DFT results

When VCr₇ (I4/mmm, #139) (at 2 GPa) is calculated with optB88-vdW, the DOS within ~0.2 eV of E_F is 0.634 states/eV per atom.
We ran DFT (r2SCAN) on NdIrInGa₄ (P4/mmm, #123) (remark: doubtful: the run may have ended in a false, metastable or unconverged electronic or spin state) and found that its DOS within ~0.2 eV of E_F is 2.022 states/eV per atom, its electron spin polarization in an energy window around E_F is 19.39 % and its largest local magnetic moment (spin contribution) is 0.313 Bohr magnetons.
We ran DFT (r2SCAN) on HfZrNi2Au (Cmmm) (+2% biaxial strain in the (001) plane) (remark: doubtful) and found that its DOS within ~0.2 eV of E_F is 0.565 states/eV per atom and its E_strain is 8.925 meV/atom.
In experiments on unstrained Fe0.5Ni0.5 (alloy, Fm-3m), the ordered moment is 2.54 μB (single crystal, for Fe, 300 K, disordered, neutron scattering). We ran SCAN+rVV10 on L10 NiFe (P4/mmm, #123) (+2.25% shear strain between [001] and [100]) and found that its DOS within ~0.2 eV of E_F is 0.574 states/eV per atom, its mean magnitude of the group velocity on the Fermi surface is 5.467 10⁵ m/s, its electron spin polarization in an energy window around E_F is -54.17 %, its largest local magnetic moment (spin contribution) is 2.864 Bohr magnetons, its E_strain is 2.002 meV/atom and its shearing stress is 2.819 GPa.
When BiAuF₆ (Fm-3m, #225) is calculated with PBEsol+D3(BJ), the DOS within ~0.2 eV of E_F is 0.433 states/eV per atom.
We ran HSE06+D3(BJ) on PtTa₂Te₆ (C2/m, #12) and found that its DOS within ~0.2 eV of E_F is 0.322 states/eV per atom.
When Hf₃Mo₂C₂N₃ (R3m, #160) (at 5 GPa) is calculated with DFT (PBEsol), the DOS within ~0.2 eV of E_F is 0.453 states/eV per atom.
When RuPt₂Al₄ (C2/m, #12) is calculated with DFT (PBEsol), the DOS within ~0.2 eV of E_F is 0.438 states/eV per atom, the electron spin polarization in an energy window around E_F is -1.23 % and the largest local magnetic moment (spin contribution) is 0.272 Bohr magnetons.
When Ag₃Sn₅ (Pmmm, #47) is calculated with hybrid DFT (HSE06) (remark: doubtful), the DOS within ~0.2 eV of E_F is 0.264 states/eV per atom.
When Mg₃In₂Pb₃ (Immm, #71) is calculated with WC, the DOS within ~0.2 eV of E_F is 0.429 states/eV per atom.
We ran hybrid DFT (HSE06) on La₄O₃ (I4/mmm, #139) and found that its DOS within ~0.2 eV of E_F is 0.458 states/eV per atom.
We ran LDA+SOC on Hf₂SnSe₃Te₃ (P3m1, #156) (remark: doubtful: the average over energy may be far from the value at the Fermi level itself, and can even change the other way) and found that its DOS within ~0.2 eV of E_F is 0.282 states/eV per atom.
We ran rev-vdW-DF2 on HfSe₃ (P2₁/m, #11) (-3% biaxial strain in the (001) plane) and found that its DOS within ~0.2 eV of E_F is 0.235 states/eV per atom, its E_strain is 16.70 meV/atom and its mean biaxial stress (tension positive) is -3.909 GPa.
When TaTiNb₄Ge₄ (P4/m, #83) (+2.25% biaxial strain in the (110) plane, other dimensions held) is calculated with DFT (r2SCAN), the DOS within ~0.2 eV of E_F is 0.523 states/eV per atom, the E_strain is 20.57 meV/atom and the mean biaxial stress (tension positive) is 8.592 GPa.
When Cd₃SnTe₄ (Pm-3m, #221) (+1.5% shear strain between [110] and [001]) is calculated with rSCAN, the DOS within ~0.2 eV of E_F is 0.176 states/eV per atom, the E_strain is 0.430 meV/atom and the shearing stress is 0.318 GPa.
We ran rVV10 on ZrSnSSe3 (Cm) and found that its DOS within ~0.2 eV of E_F is 0.278 states/eV per atom.